According to MACE-MPA-0+D3(BJ) (machine-learned potential), InGa3Te3S (space group P3m1, no. 156) (pressurized to 1 GPa) (remark: without LO-TO splitting) has a highest zone-center phonon frequency of 266 cm-1.

At the GFN1-xTB (tight binding) level, Si3C2 (space group Cm, no. 8) (+1.6% biaxial strain parallel to (001), zero out-of-plane strain) shows a density of states within about 0.2 eV of the Fermi level of 0.227 states/eV per atom, an energy relative to the unstrained cell of 2.225 meV/atom and a mean in-plane stress, positive in tension of 1.891 GPa.

At the r2SCAN+rVV10 level, TiAl (space group Cm) (remark: doubtful: it includes the strain energy of another functional's geometry) shows a formation energy of -0.34 eV/atom. When TiAl (δ) is measured, the formation enthalpy is -73.9 kJ/mol, or -0.383 eV/atom.

At the DFT (LDA) level, V2MoFe intermetallic (space group Fm-3m, no. 225) shows a volume of 12.3 Å³/atom.

At the DFT (r2SCAN) level, L12 TiAl3 (+3% shear deformation between [110] and [001]) (remark: without LO-TO splitting) shows a highest zone-center phonon frequency of 368 cm-1.

According to DFT (PBEsol), CdZn3SiO6 (space group R3m, no. 160) (remark: doubtful: the cell is unstable against strain in DFT) has an elastic constant C11 of 31.47 GPa, an elastic constant C12 of 278.6 GPa, an elastic constant C13 of 126.4 GPa, an elastic constant C33 of 302.7 GPa and an elastic constant C44 of 24.29 GPa.

According to DFT (LDA), SnSi3 (space group Pmmn) (-2.25% biaxial strain in the (010) plane) (remark: doubtful: the gap is so narrow that the bands may be crossed or inverted) has a calculated smallest direct gap of 0.142 eV.

At the DFT (PBEsol) level, Nb4VC2N3 (space group P-6m2) shows an elastic constant C33 of 795.6 GPa, an elastic constant C44 of 143.1 GPa, a Poisson's ratio (Hill average) of 0.262, a longitudinal speed of sound in a polycrystal of 8.472 km/s, a transverse speed of sound in a polycrystal of 4.814 km/s and an elastic Debye temperature of 728.3 K.